PBEsol predicts that La2CuNiSb2 (space group P-6m2) has an in-plane ρλ product of 15.72 10⁻¹⁶ Ω m², a ρλ along the c-axis of 37.64 10⁻¹⁶ Ω m², a Poisson's ratio (Hill) of 0.306, a longitudinal wave speed c_L in a polycrystal of 4.236 km/s, a transverse elastic wave velocity in the polycrystal of 2.239 km/s and an elastic-constant Debye temperature T_D of 260.3 K.
PBEsol gives Rb2InScS4 (space group P-3m1) a formation energy from the elements of -1.35 eV/atom.
LDA gives Pt5Ni (space group Amm2) a D(E) averaged from about 0.4 eV below to about 0.4 eV above E_F of 1.732 states/eV per atom, a spin polarisation near the Fermi level of -15.08 % and a maximum atom-resolved spin moment of 0.615 μ_B.
MACE-MPA-0 (machine-learned potential) gives K₃AgBr₂ (space group I4/mmm) a lowest Γ-point phonon frequency excluding acoustic modes (imaginary reported as negative) of 28.84 cm⁻¹.
PBEsol gives rhombohedral Al4C3 (space group R-3m) (+2.4% uniaxial strain along [11-20], other dimensions held) a strain energy per atom of 6.439 meV per atom and a σ (uniaxial, tension positive) of 7.350 GPa.
PBEsol+DMFT gives Ru₂Rh₂Co (space group Immm) a maximum long-time d-shell magnetic moment in the paramagnetic phase of 0.580 μ_B, a largest instantaneous d-shell magnetic moment of 1.607 μ_B and a mass enhancement m*/m of 1.506.
HSE06 gives ordered In₀.₂₅Al₀.₇₅P (space group P-4m2) a computed bandgap of 2.25 eV.
HSE06 predicts that Ga2B3As3Sb2 (space group Imm2) has a D(E) averaged from about 0.2 eV below to about 0.2 eV above E_F of 0.024 states/eV per atom.